Simulation summary

Formula; Space group; System; Theory; Remark; Static dielectric constant κ
CsAgOsO₄; I-4, No. 82; -; GGA-PBEsol; doubtful; 8
Cs₂Li₂ThO₄; C2/m, No. 12; in the unit cell of Rb₂Li₂ThO₄; r²SCAN; -; 11